## HfTiSnS6 (R3), sheet, 1 layer
DFT-LDA results
average electron effective mass: 0.51 m_0

## monoclinic Pt$_3$Ge$_2$Si$_2$ (C2/m, monoclinic)
r2SCAN+SOC results
electronic DOS in a window of about ±0.2 eV centered on the Fermi energy: 0.269 states/eV per atom

## cubic MnIr$_3$ (Pm$\bar{3}$m, cubic)
r²SCAN results
magnetic moment: 0.59 Bohr magnetons per atom

## hexagonal VRu$_3$ (P6$_3$/mmc, hexagonal), (0001) face, film 4.2 angstroms in thickness
HISS results
remark: doubtful: it includes the strain energy of another functional's geometry
surface energy γ: 2.45 J/m^2